We ran DFT-r2SCAN on Mn4Pd4Pt5 in I4/m and found that its electronic DOS in a window of about ±0.4 eV centered on the Fermi energy is 0.555 states/eV per atom, its spin polarisation in the vicinity of the Fermi level is 8.33 % and its largest atomic spin magnetic moment is 4.117 μ_B. We ran r2SCAN+D3(BJ) on TaMo3Se6Te2 in Cm (-2% uniaxial strain along [100]) and found that its electronic DOS in a window of about ±0.4 eV centered on the Fermi energy is 0.337 states/eV per atom, its E_strained − E_unstrained is 1.284 meV per atom and its σ (uniaxial, tension positive) is -1.094 GPa. We ran HSE12 on Ag8In3Sn in R3m and found that its electronic DOS in a window of about ±0.4 eV centered on the Fermi energy is 0.284 states/eV per atom. When TiRuSi in Pnma ((001) biaxial strain, ε = -3%) is calculated with mBEEF, the electronic DOS in a window of about ±0.4 eV centered on the Fermi energy is 0.440 states/eV per atom.